DFT results

r2SCAN run on YTa3O9 [P21/m], neutral O-site vacancy, O-rich finished: defect formation enthalpy ΔHf = 6.45 eV